{"compound": "titanium phosphide/gallium antimonide (001)", "method": "DFT (r2SCAN)", "specific interface energy γi [J/m^2]": 1.27}